Within DFT (PBEsol), ordered Cs0.25Rb0.75Cl2 (space group #8) is found to have a shear modulus (Hill average) of 3.62 GPa, a Young's modulus (Hill average) of 9.93 GPa, a Poisson's ratio (Hill average) of 0.369, a longitudinal speed of sound in a polycrystal of 2.576 km/s and a transverse speed of sound in a polycrystal of 1.172 km/s.
ordered Sn0.375Si0.125Ge0.5 (space group #38) (+1% biaxial strain in the (100) plane) was studied in MACE-MPA-0 (machine-learned potential), where its energy relative to the unstrained cell equals 1.437 meV/atom and its mean in-plane stress, positive in tension equals 0.840 GPa.
ordered In0.8Ga0.2P0.4Sb0.6 (space group #160) was studied in PET-OMat-S (machine-learned potential), where its volume equals 31 Å³/atom.
PdNiGe (space group P4/nmm) was studied in DFT (PBEsol), where its volume equals 13 Å³/atom.
Z-phase CrNbN (-1% uniaxial strain along [001]) was studied in hybrid DFT (HSE06), where its theoretical band gap equals 0.0 eV.
Within OFR2, ordered Cd0.2Zn0.8S0.4Te0.6 (space group #160) (+0.8% biaxial strain in the (10-10) plane) is found to have a theoretical band gap of 0.5 eV.
Ga3NSb2 (space group #25) (on the lattice of Ga3NAs2) was studied in DFT (r2SCAN), where its mean distance to the nearest neighbour equals 2.151 Å and its mean distance from the Sb site to its 4 nearest neighbours equals 2.492 Å.
NaCs3Te (space group #221) was studied in DFT (PBEsol), where its mean electron effective mass equals 0.27 m_e.
Within optB88-vdW, YRh (space group #221) (on the lattice of RhIn) is found to have a theoretical band gap of 0.0 eV.
Within hybrid DFT (HSE06), Bi2Lu3La3O6 (space group #8) is found to have a hole mass (harmonic mean over directions) of 0.292 m_e and an energy of mixing from La3BiO3 and Lu3BiO3 in the C2/m structure of 36.05 meV/atom.
Within rVV10, MgOCl (space group #12) is found to have a volume of 16 Å³/atom.
Within DFT (LDA), RuTa5 (space group #65) is found to have a density of states within about 0.2 eV of the Fermi level of 0.795 states/eV per atom.
Within DFT (PBEsol), Sc2In2O (space group R-3m) is found to have a formation energy of -1.4 eV/atom.
Within HISS, AgAu3Cs4 (space group #25) is found to have a volume of 43 Å³/atom.
Within DFT (PBEsol), InY2 (space group #194) (-1.2% uniaxial strain along [1-100]) (remark: without LO-TO splitting) is found to have a highest zone-center phonon frequency of 171 cm-1.
Within DFT (PBEsol), Cs3AuBr2 (space group I4/mmm) (on the lattice of Cs3AuI2) (remark: without LO-TO splitting) is found to have a highest zone-center phonon frequency of 65 cm-1.
WPd3In2 (space group P4/mmm) was studied in DFT (r2SCAN), where its volume equals 17 Å³/atom.
ordered CdSe0.5S0.25Te0.25 (space group #6) was studied in HISS, where its theoretical band gap equals 1.5 eV.
Sn2AgTe3 (space group #71) (+3% uniaxial strain along [010], other dimensions held) was studied in DFT (LDA), where its theoretical band gap equals 0.0 eV.
Within GW (G0W0 from HSE06), ZrMg6S8 (space group #225) is found to have a theoretical band gap of 3.7 eV.
Within HSE06+BSE, Ca2LaNbO6 (space group R3) (-2% biaxial strain in the (0001) plane) (remark: doubtful) is found to have a binding energy of the lowest direct exciton of 1.072 eV, an energy of the lowest bright exciton of 4.653 eV and a refractive index at 589 nm with excitons of 2.140.
Within PET-OMat-S (machine-learned potential), Ru4CrV3 (space group #229) (remark: without LO-TO splitting) is found to have a highest zone-center phonon frequency of 254 cm-1.
delafossite InAgO2 (space group #166) (-2% uniaxial strain along [11-20]) was studied in WC, where its energy relative to the unstrained cell equals 2.300 meV/atom and its uniaxial stress, positive in tension equals -2.520 GPa.
Within MACE-MPA-0 (machine-learned potential), TlTeS (space group #1) is found to have a shear modulus (Hill average) of 6.19 GPa, a Young's modulus (Hill average) of 16.18 GPa, a Poisson's ratio (Hill average) of 0.308, a longitudinal speed of sound in a polycrystal of 1.920 km/s, a transverse speed of sound in a polycrystal of 1.012 km/s and an elastic Debye temperature of 104.6 K.